Calculated properties

antifluorite Rh2P | DFT (PBE) | magnetic moment per atom 0.00 Bohr magnetons per atom
BaFeSiO4 [P2_1] | r2SCAN+U | theoretical density 4.45 g/cc | E_compound − E_competing phases 23 meV per atom
LaAu2Sn [R-3m], no spin | r2SCAN meta-GGA | shear modulus G 20 GPa | Young's modulus 56 GPa
RbAgCl2 [Pa-3] | r2SCAN meta-GGA | bulk modulus 10 GPa